{"formula": "ordered Ta2.5Nb0.5S4", "sg": "Pm", "xc": "DFT (LDA)", "remark": "doubtful: it includes the strain energy of another functional's geometry", "mixing energy relative to Nb3S4 and Ta3S4 in the P63/m structure [meV atom⁻¹]": -2.285}